Calculated properties

| Crystal | System | Theory | Remark | +3/+2 CTL referenced to the VBM of amorphous InGaZnO₄ [eV] |
|---|---|---|---|---|
| N replacing O near the interface of an amorphous SiO₂ layer on amorphous InGaZnO₄ | 6.5 Å into the amorphous InGaZnO4 from interface 1, at a site bonded to 1 Ga + 1 In + 1 Zn | r2SCAN | one site in one model; a metastable level in HSE06; the glass itself may hold the carrier; includes a wider rearrangement of the stack; not converged with the cell's size; an unsure charge correction; the same calculation in HSE06 missed its lab check | 1.06 |